## ScF3 (R-3c), neutral Sc vacancy, 32-atom cell
PBEsol results
computed widest DOS gap near the Fermi level E_F: 4.175 eV
computed gap between the highest occupied and lowest unoccupied levels: 0.875 eV

## monoclinic Sr2Pt2In (C2/c)
r2SCAN results
separation of the closest pair of atoms: 2.695 Å

## Sr3Pd2As3 (Cmcm), (001) surface, 7.9 Å film
r2SCAN results
computed band gap: 0.0 eV

## orthorhombic MgCoAs (Pnma), (110)-oriented surface, 5.0 Å thick film
HSE06 results
net spin moment: 0.5 μB per atom

## orthorhombic CsAuTe (Pmma), (001)-oriented surface, 14.5 Å thick film
HSE03+SOC results
remark: doubtful: it includes the strain energy of another functional's geometry
γ_surf: 0.1 J/m^2

## orthorhombic TiMo2Ge6 (C222), neutral V_Ge (next to 5 Ge, 2 Mo and 3 Ti), 36-atom supercell
HSE06 results
density of electronic states g(E) within roughly 0.4 eV on either side of the Fermi level: 0.295 states/eV per atom

## bcc Na, Bi_Na, on 1 of 32 sublattice sites
v2-sregTM results
remark: doubtful: the k-mesh, or the interpolation on it, may be too coarse
density of electronic states g(E) within roughly 0.4 eV on either side of the Fermi level: 0.498 states/eV per atom

## tetragonal Ba2Sr2RhAu (P-4m2)
PET-OMat-S (machine-learned potential) results
remark: doubtful: the cell and its end members may not have kept one structure
mixing energy relative to Sr4RhAu and Ba4RhAu in the P4/mmm structure: 1.748 meV/atom

## cubic Nb3Ga2C (P4132), W_Nb, on 1 of 12 sublattice sites
rev-vdW-DF2 results
remark: doubtful: it includes the strain energy of another functional's geometry
ΔE_sub: 1.1 eV

## monoclinic BaCa2Al (P21/m)
HSE06 results
computed band gap: 0.0 eV

## monoclinic MgBrAt (C2/m), 2D sheet, thickness 1 layer
r2SCAN+D4+SOC results
harmonic average of the effective mass of holes over crystal directions: 0.460 mₑ

## tetragonal PtNi3Al4 (I4/mmm), In_Al, on 1 of 16 sublattice sites
r2SCAN+SOC results
density of electronic states g(E) within roughly 0.4 eV on either side of the Fermi level: 0.430 states/eV per atom

## trigonal BaTlAs (P3m1)
PBEsol results
computed min. direct gap: 1.013 eV

## monoclinic Ti3VC2N2 (Cm), (010)-oriented surface, 7.4 Å thick film
r2SCAN+D3(BJ)-ATM results
remark: doubtful: it includes the strain energy of another functional's geometry
γ_surf: 3.5 J/m^2

## SnBiTe3 (P-31m)
rev-vdW-DF2 results
E_f: -0.2 eV atom⁻¹

## tetragonal La2SnGe2 (P4/mbm), neutral La_Sn, 30-atom supercell
PBEsol results
density of electronic states g(E) within roughly 0.4 eV on either side of the Fermi level: 0.531 states/eV per atom